DFT results

noncrystalline SiO2 surface with 4.1 OH per 100 Å², etch step (*O)SiF3 + CF4(g) → *OCF3 + SiF4(g) (CF4 breaking the last Si-O back bond; once the site has reacted with 2 HF), at the Si that starts bonded to F at 1.56, F at 1.57, F at 1.57 and O at 1.60 Å, whose 1.60 Å bond breaks, 1.45 nm² cell / HSE06-D3(BJ)//r2SCAN+rVV10 with a CCSD(T) cluster correction (remark: r2SCAN+rVV10 missed its lab check on barriers; one patch of a glass that a learned potential made; one site of one small amorphous model; the surface is metastable, as it has a lower form) / activation barrier (from the adsorbed state): 3.05 eV / transition-state energy (relative to the separated reactants): 2.87 eV / reverse barrier (from the adsorbed products): 2.98 eV / overall barrier (largest rise from any state to a later one, desorption included): 3.05 eV
silicon (100)-(2×1) surface, dimer dangling bonds each saturated by one H, reaction Si-H* + B2H6 → Si-B2H5* + H2 (ligand exchange on a hydrogen-ended surface), 1.18 nm² cell / RPBE//r2SCAN+rVV10 (remark: not checked against measurements; other bonds change too) / activation barrier (from the adsorbed state): 1.52 eV / transition-state energy (relative to the separated reactants): 1.70 eV / reverse barrier (from the adsorbed products): 1.34 eV / overall barrier (largest rise from any state to a later one, desorption included): 1.70 eV
β-Si3N4(10-10) with 4.5 NH2 and 4.5 NH per nm², etch step (*N)3Si(NH2) + HF(g) → (*N)3SiF + NH3(g) (HF replacing NH2, with a neighbouring group of the surface as the proton's relay), 1.32 nm² cell / r2SCAN+rVV10 (remark: this method missed its lab check on barriers; a higher saddle may lie on the way; the saddle covers only part of the step) / activation barrier (from the adsorbed state): 0.64 eV / transition-state energy (relative to the separated reactants): -0.26 eV / reverse barrier (from the adsorbed products): 1.26 eV
otherwise clean GaN(10-10), reaction CH3* + H* → CH4(g) (recombinative desorption) at two bonded surface atoms (Sc-CH3 and N-H), 1.32 nm² cell / r2SCAN+rVV10 (remark: this method missed its lab check on barriers) / activation barrier: 0.96 eV
fluorinated monoclinic HfO2(-111), with 18.3 F per nm², ligand transfer F* + SiCl4 → Cl* + SiFCl3, which hands Cl to a top Hf atom (originally bonded to 5 F and 3 O; already with 2 Cl in place of as many F; already 2.8 Å from its original site), 1.31 nm² cell / r2SCAN+rVV10 (remark: this method missed its lab check on barriers; a higher saddle may lie on the way; the barrier may be largely the molecule's release from another site; the starting surface has a lower form; the surface is metastable, as it has a lower form) / activation barrier (from the adsorbed state): 1.08 eV / transition-state energy (relative to the separated reactants): 0.47 eV / reverse barrier (from the adsorbed products): 1.45 eV / overall barrier (largest rise from any state to a later one, desorption included): 1.08 eV
otherwise hydrogen-covered silicon (110) surface, reaction GeCl2(g) → GeCl2* (addition to dangling bonds; the Ge atom bridges the two sites) at two bonded surface atoms (bare Ge and bare Ge), 1.25 nm² cell / HSE06-D3(BJ)//r2SCAN+rVV10 (remark: r2SCAN+rVV10 missed its lab check on barriers; a barrierless path may exist) / activation barrier (from the adsorbed state): 0.19 eV / transition-state energy (relative to the separated reactants): -0.80 eV / reverse barrier: 0.35 eV
non-crystalline Al2O3 with 7.2 surface OH groups per square nanometer, reaction [C5H7O2]* + MoOCl4 → Cl* + [C5H7O2]MoOCl3* at a full inhibitor layer of acetylacetone (enol) (bound by Hacac + OH* → C5H7O2* + H2O; 3.6 per nm²), 1.11 nm² cell / optB88-vdW//r2SCAN+rVV10 (remark: not checked against measurements; a higher saddle may lie on the way; an unconfirmed saddle; one patch of a glass that a learned potential made; the adsorbed precursor is ionized, so this holds only at about one per cell; the slab has a lower form) / activation barrier (from the adsorbed state): 3.15 eV
amorphous MoO3 with 4.1 OH per nm² (a model of molybdenum's native oxide), reaction O-H* + Si(nPr)(OMe)3 → O-Si(nPr)(OMe)2* + MeOH (Si(nPr)(OMe)3 = trimethoxy(propyl)silane), 1.46 nm² cell / HSE06-D3(BJ)//r2SCAN+rVV10 (remark: r2SCAN+rVV10 missed its lab check on barriers; a lower path may exist; one patch of a glass that a learned potential made) / activation barrier (from the adsorbed state): 0.91 eV / transition-state energy (relative to the separated reactants): -0.18 eV